1. O6SrTa2 [P-31m]: DFT (r2SCAN) G 47 GPa, Young modulus 123 GPa